First-principles data

GGA-PBEsol predicts that SnLaBiPbO6 (R3) has a cell volume per atom of 16 Å³ per atom.
r²SCAN gives FeB-type ZrGe(001) surface (thickness t = 8.1 Å) a surface formation energy of 1.4 J/m2.
r²SCAN gives an indium atom occupying a silver lattice site (site 1 of 3) in SrAg6As2 (strontium silver arsenide) (#123) (1-in-24 replacement) a substitution energy of -0.4 eV.
r²SCAN predicts that the (001) surface of YScN2 (I41/amd) (9.3 Å film) has an ionization potential (IP) of 3.3 eV.
HSEsol predicts that Ag2GeSTe2(100) surface (#36) (thickness t = 19.5 Å) has a calculated band-gap energy of 1.0 eV.
PET-OMat-S (machine-learned potential) predicts that a neutral H vacancy (site 4 of 4) in AlH3 (Cmcm) (72-atom cell, Al-rich) has a defect formation energy of 0.9 eV.
GAM gives intermetallic MnFe3(110) surface (#123) (thickness t = 7.8 Å) a N(E) within ~0.2 eV of EF of 1.216 states/eV per atom, a spin polarization around the Fermi energy of -50.25 % and a maximum local spin moment of 3.498 μB.
optPBE-vdW gives intermetallic Ir3Ni(100) surface (#139) (thickness t = 5.6 Å) a N(E) within ~0.2 eV of EF of 1.495 states/eV per atom.
HSE predicts that Sc4CNO2(100) surface (#139) (thickness t = 11.2 Å) has a N(E) within ~0.2 eV of EF of 0.136 states/eV per atom.
MS-PBEl predicts that a neutral S vacancy (site 1 of 6) in NbWS3Se (P3m1) (48-atom cell, from the pure elements) (remark: doubtful: it includes the strain energy of another functional's geometry) has a defect formation energy of 3.3 eV.
GGA-PBEsol gives C15 NbCo2 (Fd-3m) a N(E) within ~0.4 eV of EF of 1.524 states/eV per atom.
r²SCAN gives Sn4PSe3 (#139) a cell volume per atom of 26 Å³ per atom.
r²SCAN gives a fluorine atom occupying an oxygen lattice site (site 4 of 4) in SrCaSn2O6 (strontium calcium tin oxide) (#31) (1-in-24 replacement) a substitution energy of 0.2 eV.
PET-OMat-S+D3(BJ) (machine-learned potential) gives a neutral missing sulfur atom in La3SO3 (#148) (28-atom supercell, elemental reference states) a defect formation energy of 5.1 eV.
r²SCAN gives intermetallic WRhPtNi(100) surface (#119) (thickness t = 9.5 Å) a calculated band-gap energy of 0.0 eV.
GGA-PBEsol predicts that intermetallic WPd2Ag (#123) has a N(E) within ~0.2 eV of EF of 0.456 states/eV per atom and a mean Fermi speed of 5.745 10⁵ m/s.
r²SCAN gives a neutral Mn interstitial in Mg14MnBi (P-6m2) (32-atom cell, from the pure elements) a defect formation energy of 2.4 eV.
PET-OMAD-S (machine-learned potential) gives the (11-20) facet of Pt2Zn4AlSi (platinum zinc aluminum silicide) (#187) (thickness t = 8.4 Å) a surface formation energy of 1.3 J/m2.
GGA-PBEsol gives Y4N2BrCl5 (#8) a cell volume per atom of 23 Å³ per atom.
MS-B86bl predicts that a neutral hydrogen interstitial defect in Ba2Mg2Sb3 (barium magnesium antimonide) (#2) (periodic cell with 28 atoms) has a total spin magnetic moment of the cell of 1.001 μB and a maximum local spin moment of 0.110 μB.
SOGGA gives intermetallic Co3Ag2Al(100) surface (#12) (thickness t = 16.2 Å) a maximum local spin moment of 1.713 μB.
r²SCAN gives a cobalt atom occupying a manganese lattice site in intermetallic Mn2Fe4PdNi5 (#10) (1-in-4 replacement) a N(E) within ~0.4 eV of EF of 0.569 states/eV per atom, a spin polarization around the Fermi energy of -48.53 %, a total spin magnetic moment of the cell of 45.02 μB and a maximum local spin moment of 3.768 μB.
r²SCAN gives a sodium atom occupying a titanium lattice site in TiN (titanium nitride) (1-in-27 replacement) a substitution energy of 2.8 eV.
HSE gives intermetallic MoCu5(110) surface (#123) (thickness t = 9.0 Å) a calculated band-gap energy of 0.0 eV.